DFT results

a-SiO2 surface at a coverage of 4.1 OH/nm², band of the antisymmetric Si-O stretch of O bonded to two Si (the higher in wavenumber of 2 such; one mode per cell) at the reacting site after the step O-H* + O-SiMe2(NMe2)* → (O)2SiMe2* + HNMe2 (earlier: SiMe2(NMe2)2 binds at O-H and loses NMe2 as HNMe2), cell area 1.5 nm² by r2SCAN+rVV10 (remark: one small patch, and a learned potential made the glass; the product may have lower forms) → contrib. of named motion to band 80 %
HfO2(-111) (monoclinic, hydroxylated, terminal OH 2.3/nm², bridging OH 2.3/nm²), band of the bend of OH bonded to Hf (one mode per cell) at the reacting site before the step O-H* + O-MoO2Cl* → (O)2MoO2* + HCl (earlier: MoO2Cl2 binds at O-H and loses Cl as HCl), cell area 1.3 nm² by r2SCAN+rVV10 (remark: other bonds also changed, which the equation doesn't show) → contrib. of named motion to band 76 %
clean Mo(110), band of the torsion of CH3 bonded to three Mo (mixed with the rock of CH3 bonded to three Mo; one mode per cell) at the reacting site after the step AlMe3 → AlMe2* + Me*, cell area 1.1 nm² by r2SCAN+rVV10 (remark: the product may have lower forms) → contrib. of named motion to band 74 %
NH2/NH-terminated β-Si3N4(0001) (6.0 NH2 nm⁻², 6.0 NH nm⁻²), band of the bend of NH bonded to two Si (the higher in wavenumber of 2 such; one mode per cell) at the reacting site after the step Ru(chd)(CO)3 → Ru(chd)(CO)2* + CO (chd = 1,3-cyclohexadiene), cell area 1.5 nm² by r2SCAN+rVV10 (remark: the product may have lower forms) → contrib. of named motion to band 74 %
clean Ru(0001), band of the skeletal bend at CH bonded to two C and Ru (the 3rd highest in wavenumber of 3 such; 3 modes per cell) at the reacting site after the step RuCp2 → Ru(C5H5)* + C5H5*, cell area 1.0 nm² by r2SCAN+rVV10 (remark: the product may have lower forms) → contrib. of named motion to band 73 %
bare α-Al2O3(0001), band of the rock of CH3 bonded to Si (mixed with the Si-C stretch of CH3 bonded to Si; antisymmetric Si-C stretch of CH3 bonded to Si; the 4th highest in wavenumber of 4 such; 2 modes per cell) at the reacting site after the step SiMe3Cl → SiMe3* + Cl*, 1.4 nm² cell by r2SCAN+rVV10 (remark: other bonds also changed, which the equation doesn't show; the product may have lower forms) → contrib. of named motion to band 51 %
AlN(10-10) surface with each top-layer Al capped by one NH2 and each top-layer N by one H, band of the antisymmetric Hf-N stretch of NH2 bonded to Hf (2 modes per cell) at the reacting site before the step N-H* + N-Hf(NH2)3* → (N)2Hf(NH2)2* + NH3 (earlier: HfCl4 binds at N-H and loses Cl as HCl, then NH3 replaces the grafted group's Cl with NH2, releasing HCl (three times)), cell area 0.9 nm² by r2SCAN+rVV10 (remark: less sure, as it couples to atoms that were held) → contrib. of named motion to band 41 %
amorphous InGaZnO4 with 6.9 OH per nm², band of the rock of CH3 bonded to C (mixed with the C-C stretch of CH3 bonded to C; the 3rd highest in wavenumber of 3 such; 2 modes per cell) at the reacting site before the step O-H* + O-SiH2(NHtBu)* → (O)2SiH2* + tBuNH2 (earlier: SiH2(NHtBu)2 binds at O-H and loses NHtBu as tBuNH2), 1.2 nm² cell by r2SCAN+rVV10 (remark: one small patch, and a learned potential made the glass) → contrib. of named motion to band 70 %